Calculated properties

Calculations on OH/H-terminated Si(100)-(2×1), one OH and one H per dimer with the OH all on one side of the row, with 3.4 OH per nm² replaced by Cl (cell area 1.18 nm²) with r2SCAN+rVV10 yield an initial mean Bader charge of surface Si later bonded to 1 added Cl of 0.78 e, a mean net atomic charge (Bader) after modification, surface Si with 1 added Cl neighbors of 0.67 e, an initial mean bond distance to back-bonded Si neighbors, intact bonds, for surface Si that takes up 1 added Cl of 2.378 Å and a d_bb(Si–Si), mean over intact back bonds, after modification, surface Si bonded to 1 added Cl of 2.375 Å.
Calculations on an As–vacancy defect pair (AsSi–VO) in quartz (SiO2) (space group #154) (net magnetization 0 μB (q = +1), 1 μB (q = 0), metastable geometry for q = 0) with DD-r2SCAN (remark: from an extrapolated curve; such values missed their lab check) yield a relaxation energy in charge state 0, from the equilibrium geometry of charge state +1 of 4.24 eV.
Calculations on the CH3NH_ads → CH2NH_ads + H_ads step on the Ru/Si-terminated surface of CsCl-type RuSi(110) with RPBE//rev-vdW-DF2 (remark: not checked against measurements) yield a reaction energy with each species adsorbed separately of 0.62 eV.
Calculations on the reaction Ge (adatom) + Si (top layer) → Ge (top layer) + Si (adatom) (an adatom's exchange into the top layer) on clean Si0.75Ge0.25(001)-2×1, strained to the lattice of Si (−1.0%) (2.36 nm² cell) with transition-state theory on r2SCAN+rVV10 (remark: not checked against measurements; a spin crossing wasn't calculated; one random arrangement of the alloy) yield a common logarithm of the reaction rate constant over the barrier (s⁻¹) at T = 400 °C of 3.6, a common logarithm of the reaction rate constant over the barrier (s⁻¹) at T = 600 °C of 5.8, a common logarithm of the reaction rate constant over the barrier (s⁻¹) at T = 800 °C of 7.2 and a common logarithm of the reaction rate constant over the barrier (s⁻¹) at T = 1000 °C of 8.1.
Calculations on an O atom (neighbours Ga at 1.85 Å (which has 3 O), Zn at 2.03 Å (5 O), In at 2.26 Å (6 O), In at 2.33 Å (5 O); 2.81 Å from the defect) at an O vacancy holding one H (charge +1; as H on metal; the missing O was bonded to 2 In, 1 Ga and 1 Zn; nearest metals Ga at 1.9 Å, In at 2.4 Å, In at 2.5 Å, Zn at 2.6 Å and In at 3.4 Å) in amorphous oxide with a metal composition of In:Ga:Zn = 3:1:1 with LAK ΔSCF on r2SCAN geometries (remark: not checked against measurements; a learned potential made the glass; without the cell's charged background, about 0.2 eV higher per unit of positive charge) yield an oxygen 1s core-level binding energy minus its mean value in the film without defects of 0.13 eV.
Calculations on the reaction CHCHCCCHCHCC* → CCCHCHCC* + C2H2* on Al/Ir-terminated IrAl(110) with optB88-vdW//rev-vdW-DF2 (remark: the same calculation in rev-vdW-DF2 missed its lab check) yield an activation energy from the adsorbed reactant of 1.53 eV.
With HSE06-D3(BJ)//r2SCAN+rVV10, we obtain for the reaction Ta(NMe2)5 → Ta(NMe2)4* + NMe2* (with one of the surface's OH pulled off it and onto the Ta, so that the unit has no bond to the surface; Ta(NMe2)5 = pentakis(dimethylamido)tantalum) on a-HfO2 slab with 6.7 surface OH per nm² (supercell area of 1.19 nm²) (remark: not checked against measurements; a product has no bond to the surface, and might desorb; one patch of a glass that a learned potential made) a ΔE_r for forming the adsorbed products from the non-interacting reactants of -1.27 eV.
With DFT-PBEsol, we obtain for Ag lattice-matched in-plane to an Mg(0001) substrate (remark: the same calculation in r2SCAN+rVV10 missed its lab check on wetting) a formation energy per atom of monolayer 1 relative to the unstrained bulk metal (negative = wetting) of 0.14 eV, a ΔE_f (ML 2) per atom vs. unstrained bulk metal of 0.16 eV, a ΔE_f (ML 3) per atom vs. unstrained bulk metal of 0.13 eV, a change in surface energy on adding the first monolayer, relative to the bulk metal of 0.26 J/m^2, an adsorption energy per atom of the first monolayer, free-atom reference (positive = exothermic) of 2.95 eV and a ΔE_bury per atom (first ML beneath one substrate layer) of -0.32 eV.